First-principles data

formula & system & functional & remark & reduction of the lattice thermal conductivity at 300 K [%] & added thermal resistivity at 300 K [m K/kW] \\
\hline
α-gallium oxide & $\mathrm{F_{i}}$, charge state -1, free-carrier scattering neglected, defect concentration 1 × 10²⁰ cm⁻³, directionally averaged & r²SCAN + T-matrix and Boltzmann transport & this method missed its lab check on dopants that give free carriers; the defect's scattering is probably a little low & 7.0 & 4.6 \\